DFT results

Q: What does PBEsol ΔSCF on r²SCAN+rVV10 geometries give for a C atom (in C6H18SbSi2Sn; bonded to 3 H and Si; one of 6 alike) of the adsorbed product of the step O-SnCl* + Sb(SiMe3)3 → O-Sn(Sb(SiMe3)2)* + SiMe3Cl (earlier: SnCl2 binds at O-H and loses Cl as HCl) on hydroxylated α-cristobalite SiO2(101) (single silanols, 4.9 OH/nm²) (adsorbate coverage of 0.61 per nm²) (remark: not checked against measurements; the product may have lower forms; less sure, as electrons probably drifted into a level that the hole pulls down)?
A: The core-level C 1s binding-energy shift (relative to C bonded to 3 H and Si in gaseous Sb(SiMe3)3) is -0.18 eV.

Q: What does PBEsol ΔSCF on r²SCAN+rVV10 geometries give for a C atom (bonded to 3 H and C; one of 2 alike) of intact adsorbed HNEt2 on hydroxyl-covered monoclinic HfO2(-111) with OH densities of 2.3 nm⁻² (terminal) and 2.3 nm⁻² (bridging) (adsorbate coverage of 0.76 per nm²) (remark: not checked against measurements)?
A: The core-level C 1s binding-energy shift (relative to C bonded to 3 H and C in gaseous HNEt2) is -0.93 eV.

Q: What does HSE06 ΔSCF on r²SCAN+rVV10 geometries give for a C atom (bonded to 2 H, C and S) of intact adsorbed EtSH on hydroxylated α-Al2O3(1-102), with 4.1 terminal OH and 4.1 bridging OH per nm² (coverage 0.82 per nm²) (remark: not checked against measurements; at best metastable, as a reacted form is lower)?
A: The core-level C 1s binding-energy shift (relative to C bonded to 2 H, C and S in gaseous EtSH) is -1.09 eV.